{"formula": "WO2Cl2(g) + (CH3)2NNH2(g) → WO2(CH3N(CH3)NH)Cl(g) + HCl(g)", "xc": "ωB97M-V//ωB97X-D3(BJ)", "Eckart tunneling factor at the highest transition state (100 °C)": 1.3, "Eckart tunneling factor at the highest transition state (200 °C)": 1.2, "Eckart tunneling factor at the highest transition state (300 °C)": 1.1, "Eckart tunneling factor at the highest transition state (400 °C)": 1.1}
{"formula": "zircon (ZrSiO4)", "case": "nearest-neighbor V_O–P_Si pair, charge 0, spin 1/2, about Cs symmetry, nucleus: O with 1 P at 1.63 Å and 2 Zr at 2.16 to 2.25 Å, 4.31 Å from the atom with the most spin, mean of 2 alike", "xc": "HSE06", "isotropic ¹⁷O hyperfine coupling a [MHz]": -28.5, "axial ¹⁷O hyperfine coupling b (A∥ = a + 2b) [MHz]": -3.42, "quadrupole coupling eQVzz/h of ¹⁷O [MHz]": -4.76, "field-gradient asymmetry η": 0.60, "net spin on the atom (in its Voronoi cell) [electrons]": 0.022, "net s spin on the atom (in its PAW sphere) [electrons]": 0.003}
{"formula": "Ir(111) with no preadsorbed species", "case": "band of the umbrella of CH3 bonded to Pt (the lower in wavenumber of 2 such; 2 modes per cell) at the reacting site after the step Pt(MeCp)Me3 → C9H15Pt* + H* (Pt(MeCp)Me3 dissociates at a C-H bond of the ring's methyl), 1.0 nm² cell", "xc": "r²SCAN+rVV10", "remark": "such values missed their lab check in r2SCAN+rVV10; the product may have lower forms", "harmonic wavenumber (intensity-weighted mean) [cm-1]": 1230, "harmonic wavenumber with D in place of H [cm-1]": 944}
{"formula": "amorphous Ga-Zn mixed oxide with a molar Ga-to-Zn ratio of 2:1", "case": "Zn atom (bonded to 4 O; 3.34 Å from the defect) at an O vacancy with two H 3.4 and 5.8 Å away (charge +2; as one H on metal and a hydroxyl; the missing O was bonded to 2 Ga and 1 Zn; the metals nearest to the vacant site are Ga at 1.7 Å, Ga at 2.0 Å, Zn at 2.2 Å, Ga at 3.3 Å and Zn at 3.4 Å)", "xc": "r2SCAN", "remark": "not checked against measurements; a learned potential made the glass; includes a lasting rearrangement of the glass; without the cell's charged background, about 0.2 eV higher per unit of positive charge; with the core hole its sign may differ", "initial-state Zn 1s binding-energy shift (relative to its element's mean in the defect-free film) [eV]": -0.10, "initial-state Zn 1s binding-energy shift (relative to the same atom without the defect) [eV]": 0.11}
{"formula": "α-cristobalite SiO2(101) with 4.9 single silanols per nm²", "case": "band of the Si-O stretch of O bonded to Al and Si (mixed with the Al-O stretch of O bonded to Al and Si; one mode per cell) at the reacting site after the step O-SiMe3* + AlMe3 → O-AlMe2* + SiMe4 (earlier: SiMe3(NMe2) binds at O-H and loses NMe2 as HNMe2), 1.6 nm² cell", "xc": "r²SCAN+rVV10", "remark": "such values missed their lab check in r2SCAN+rVV10; the product may have lower forms", "harmonic wavenumber [cm-1]": 1089, "harmonic wavenumber with D in place of H [cm-1]": 1091}
{"formula": "amorphous In-Ga mixed oxide with a molar In-to-Ga ratio of 1:2", "case": "O atom (bonded to 1 In and 2 Ga; 3.48 Å from the defect) at an O vacancy (charge +2; the missing O was bonded to 2 In and 1 Ga; nearest metals In at 1.6 Å, Ga at 2.6 Å, In at 2.6 Å, Ga at 3.1 Å and Ga at 3.6 Å)", "xc": "r2SCAN", "remark": "not checked against measurements; a learned potential made the glass; includes a lasting rearrangement of the glass; without the cell's charged background, about 0.2 eV higher per unit of positive charge; with the core hole its sign may differ", "initial-state O 1s binding-energy shift (relative to its element's mean in the defect-free film) [eV]": -0.07, "initial-state O 1s binding-energy shift (relative to the same atom without the defect) [eV]": -0.29}
{"formula": "Si vacancy with added H near the interface of amorphous SiO2 on amorphous InGaZnO4", "case": "1.8 Å into the amorphous SiO2 from interface 1", "xc": "HSE06", "remark": "one site in one model; the passivant doesn't stay bonded at the defect; the defect moves or rebonds away from this site", "net spin moment (charge state -3) [μB]": 0.00, "length of the H atom's shortest bond, to O (charge state -3) [Å]": 0.969, "intrinsic atomic orbital (IAO) charge of the H atom (charge state -3) [e]": 0.41}
{"formula": "gas-phase dissociative electron attachment e⁻ + MnCp(CO)2(NH3) → MnCp(CO)2⁻ + NH3", "xc": "r²SCAN-D4//ωB97X-D3(BJ)", "remark": "not checked against measurements; the double hybrid and the other functionals disagree", "thermochemical threshold energy at 0 K [eV]": -0.42}